| Crystal | Space group | System | Method | Result |
|---|---|---|---|---|
| RuRhAlSi (1 1 0) | F-43m | thickness t = 10.4 Å | r2SCAN | mean distance to the nearest neighbour 2.485 Å; distance between the film's outermost nuclei 8.677 Å; shortest distance between two atoms 2.419 Å |
| CoPt6Ni5 | P4/mmm | neutral V_Co defect, 48-atom supercell | r2SCAN | density of states within about 0.4 eV of the Fermi level 0.970 states/eV per atom; spin polarisation near the Fermi level -58.28 %; largest spin moment on one atom 2.221 μB |